DFT results

According to LDA, the (100) facet of alpha-cristobalite SiO$_{2}$ (5.0 Å thick film) has a conduction band minimum below the vacuum level of 2.5 eV. In the lab, SiO2 (amorphous) shows an electron affinity of 0.9 eV (300 K, approximate).
At the LDA level, the (001) facet of Cu$_{2}$Pt (space group P2$_{1}$/m) (12.8 Å thick film) (remark: doubtful: it includes the strain energy of another functional's geometry) shows a surface formation energy of 1.8 J m-2.
At the PBEsol level, ordered Mo$_{0.75}$W$_{0.25}$Si$_{2}$ (space group Immm) shows an atomic volume of 13 Å³/atom.
At the r2SCAN level, the (0001) facet of C40 VSi$_{2}$ (10.5 Å thick film) shows a theoretical VBM–CBM gap of 0.0 eV. In experiments on bulk VSi2 (P6222), the band gap is 0 eV (a metal, no gap).